freestanding ZrO2 membrane with (111) faces and 5 cation layers, derived from the centrosymmetric Pbcn polymorph, indexed with a = 5.0 Å, b = 5.6 Å, c = 5.2 Å, coverage of 2 H2O per 48 Å² on each surface by r2SCAN+rVV10 (remark: not checked against measurements; the Pbcn crystal isn't quite a minimum; it may have no barrier to the lower form; only metastable) -> relative energy (references: bulk monoclinic P21/c and free H2O, 0 K) 248.5 meV per cation, E − E_min (E_min: lowest energy found for this film) 73 meV per cation
freestanding (110)-oriented tetragonal HfO2 (P42/nmc) thin film with a thickness of 6 cation layers, indexed with a = 3.6 Å, b = 3.6 Å, c = 5.2 Å, coverage of 4 H2O per 26 Å² on each surface by PBEsol on r2SCAN+rVV10 geometries (remark: not checked against measurements) -> relative energy (references: bulk monoclinic P21/c and free H2O, 0 K) -194.0 meV per cation, parent bulk phase energy with the monoclinic (P21/c) bulk set to zero 134.8 meV per cation
a free-standing (-101) film of 8 cation layers cut from monoclinic (P21/c) Hf0.5Zr0.5O2, Hf and Zr in alternate planes, with 4 H2O taken up on each face per 35 Å² cell by one-shot HSE06 on r2SCAN+rVV10 orbitals and geometries (remark: not checked against measurements) -> relative energy (references: bulk monoclinic P21/c and free H2O, 0 K) -122.3 meV per cation